First-principles data

We ran B3LYP-D4/C-PCM on the intermediate in aqueous H2O2 oxidation of the Zn-S bond in the Zn(OH)(H2O)2-SH ZnS cluster model (3 further explicit waters, etchant at 1 mol/L, multistep oxidation; at this point: with the bond whole and a new group other than water on the metal) and found that its Zn–S(leaving group) distance is 2.276 Å.